Simulation summary

Formula	Space group	Method	V/N [Å^3/atom]
Th3MnAl3Ge2	P-62m	PBE	21.4